DFT results

HSE06+D3(BJ) predicts that PtTiS2Se2 (P-3m1) (6 GPa) has a lowest optical-branch frequency at the BZ center (negative for an imaginary mode) of 64.88 cm-1.
HSE06 predicts that the Nb-V-Rh compound Nb2VRh (P4/mmm) (under biaxial strain of +4.5% in the (001) plane) has a DOS within ~0.2 eV of EF of 0.616 states/eV per atom, a mean Fermi speed of 3.907 10⁵ m/s, an E_strain of 70.04 meV/atom and a direction-averaged in-plane stress σip (positive for tension) of 14.87 GPa.
HSE06 gives ordered Si0.5Ge0.25Sn0.25 (Cm) a volume of 25.0 Å3/atom.
PBEsol predicts that Sr2HfS4 (strontium hafnium sulfide) (I4/mmm) has an elastic Debye temperature θD of 300.4 K.
r2SCAN gives Nb2IrPt5 (I4/mmm) (-3% uniaxial strain along [100], other dimensions held) an average distance from each atom to its closest neighbor of 2.700 Å, a d_min(Ir–first shell) of 2.700 Å and a longest Ir bond length in the first coordination shell of 2.789 Å.
r2SCAN predicts that BaAgCuAs2 (I-4m2) has a product of resistivity and electron mean free path along the c direction of 29.05 10⁻¹⁶ Ω m².
PBEsol predicts that YSc2In3N6 (yttrium scandium indium nitride) (P-3m1) has an elastic stiffness coefficient c13 of 97.25 GPa, an elastic stiffness coefficient c33 of 360.8 GPa, an elastic stiffness coefficient c44 of 103.5 GPa, a ν_VRH of 0.243, a vL (polycrystal) of 7.085 km/s and a polycrystalline transverse sound velocity of 4.126 km/s.
r²SCAN+SOC gives Rh3Cd (P63/mmc) a calculated Eg of 0.00 eV.
MS2 gives the La-Au-Ga-Al compound LaAuGaAl2 (Imm2) (remark: doubtful: it includes the strain energy of another functional's geometry) a formation energy from the elements of -0.70 eV atom⁻¹.
r²SCAN+D3(BJ)-ATM predicts that Sr4YSc7O16 (strontium yttrium scandium oxide) (Pm) (4 GPa) has a calculated Eg of 4.04 eV.
HSE06 predicts that Ta2GaC (tantalum gallium carbide) (R3m) has a formation energy from the elements of -0.65 eV atom⁻¹.
r2SCAN gives Zr4Al3 (P6/mmm) a calculated Eg of 0.00 eV. When it is measured, the band gap is 0 eV (metallic, no gap).